cyclo[CCCH2CH2CCHCH2CH2]* + * → cyclo[CCCH2CH2CCCH2CH2]* + H* over Ir(211) | r2SCAN+rVV10//rev-vdW-DF2 (remark: not checked against measurements) | reaction energy for separately adsorbed reactants and products -0.05 eV
*Mo(OH)Cl4 + *H → *MoCl4 + *H2O on MoSi2(10-11) (hexagonal, Si-terminated) | optB88-vdW//rev-vdW-DF2 (remark: this method puts whole depositions too far uphill; the surface itself rearranges) | reaction energy for separately adsorbed reactants and products 1.19 eV
surface step NH3* + F* → NH2* + HF* on the (111) face of rhodium | optB88-vdW//rev-vdW-DF2 (remark: not checked against measurements) | reaction energy for separately adsorbed reactants and products 0.39 eV
conversion of adsorbed ScCl2 and adsorbed hydrogen into adsorbed ScCl and adsorbed HCl on Al/Sc-terminated Al3Sc(111) | optB88-vdW//rev-vdW-DF2 (remark: this method puts whole depositions too far uphill) | reaction energy for separately adsorbed reactants and products 2.76 eV
reaction Ru(hfac)* + H* → Ru* + Hhfac* on Ru(0001), Hhfac: hexafluoroacetylacetone (enol), hfac: hexafluoroacetylacetonate | rev-vdW-DF2 (remark: this method puts whole depositions too far uphill) | reaction energy for separately adsorbed reactants and products 0.32 eV
clean (11-20) surface of AlN, reaction Be (adatom) + Al (top layer) → Be (top layer) + Al (adatom) (an adatom's exchange into the top layer), surface supercell of 1.07 nm² | r2SCAN+rVV10 (remark: not checked against measurements) | reaction energy -0.45 eV
cyclo[C(CH2CH3)CH2CH2CH2CH2]* to cyclo[C(CH2CH3)CH2CH2CH2CH]* + H* over Ni-terminated δ-Ni2Si(100) (axes b < a < c) | optB88-vdW//rev-vdW-DF2 (remark: not checked against measurements) | reaction energy for separately adsorbed reactants and products -0.42 eV
a-Si3N4 surface bearing 4.3 NH2 groups and 4.3 NH groups per nm², reaction [C5H7O2]* + Mo(MeCp)(CO)2(NO) → [C5H7O2]Mo(MeCp)(CO)(NO)* + CO (Mo(MeCp)(CO)2(NO) = dicarbonyl(methylcyclopentadienyl)(nitrosyl)molybdenum) at a full inhibitor layer of acetylacetone (enol) (bound by Hacac + NH2* → C5H7O2* + NH3; 3.4 per nm²), less one molecule per cell,, supercell area of 1.16 nm² | HSE06-D3(BJ)//r2SCAN+rVV10 (remark: not checked against measurements; its edge-sharing tetrahedra may be unusually reactive; one patch of a glass that a learned potential made; the slab has a lower form) | E(adsorbed products) − E(separated reactants) 0.31 eV | reaction energy from the separated reactants to the separated products 0.55 eV
Si0.5Ge0.5(100)-(2×1), with one F on each dimer atom, etch step (*Ge)(*GeF)(*Si)SiF + H(g) → (*Ge)(*Si)SiHF + *GeF• (H• breaking the Si-Ge dimer bond, from the Si side), Si site with initial d(Si–F) = 1.59 Å, d(Si–Si) = 2.36 Å, d(Si–Ge) = 2.39, 2.47 Å, 1.22 nm² supercell | HSE06-D3(BJ)//r2SCAN+rVV10 with a ωB97M-V cluster correction (remark: not checked against measurements; one random arrangement of the alloy) | reaction energy from the separated reactants to the product -1.95 eV
the reaction CNH* → NH* + C* on Mo(110) | r2SCAN+rVV10//rev-vdW-DF2 (remark: not checked against measurements) | reaction energy for separately adsorbed reactants and products -1.14 eV
reaction Al(N(CH3)2)2* → Al(N(CH3)2)* + N(CH3)2* on Al-terminated Al3Ti(110) | optB88-vdW//rev-vdW-DF2 (remark: this method puts whole depositions too far uphill) | reaction energy for separately adsorbed reactants and products 0.63 eV
otherwise bare GaN(10-10) with its in-plane lattice constants changed by +3.0%, reaction H* + H* → H2(g) (recombinative desorption) at two bonded surface atoms (Ga-H and N-H), surface supercell of 1.40 nm² | rev-vdW-DF2//r2SCAN+rVV10 (remark: not checked against measurements) | ΔE to the non-interacting products (reaction energy) 1.69 eV | E_rxn, adsorbed final state, no desorption 1.59 eV | E_des (product) 0.09 eV